Computed values

Compound, Space group, Case, Method, Mean radial shift ⟨Δr⟩ of the defect's first neighbours (negative if inward) [Å], Maximum change in position of a host atom [Å]
trigonal Hf5Se7Te3, No. 156, "neutral V_Te (site 3 of 3), supercell size: 45 atoms", r2SCAN+D3(BJ), 0.289, 0.335